## C$_2$Si$_2$Ti$_3$V (space group P3m1, No. 156)
DFT-r2SCAN results
resistivity at 300 K: 34 μΩ cm

## TiW (space group Imma, No. 74), in the TiV lattice
DFT-r2SCAN results
resistivity at 300 K: 19 μΩ cm

## InLi$_2$Pt (space group F$\bar{4}$3m, No. 216)
DFT-PBEsol results
resistivity at 300 K: 9 μΩ cm

## TaNbMoNi (space group F-43m)
DFT-PBEsol results
resistivity at 300 K: 33 μΩ cm

## Ba$_2$Zn (space group I4/mmm, No. 139)
DFT-r2SCAN results
resistivity at 300 K: 45 μΩ cm

## NiCu2Pt (space group P4/mmm)
DFT-PBEsol results
resistivity at 300 K: 7 μΩ cm

## CuRu$_4$Ti$_3$ (space group Pmmm, No. 47), in the Ti$_3$Ru$_4$Al lattice
DFT-r2SCAN results
resistivity at 300 K: 29 μΩ cm

## Al$_2$GaPd$_2$ (space group P$\bar{3}$m1, No. 164)
DFT-PBEsol results
resistivity at 300 K: 8 μΩ cm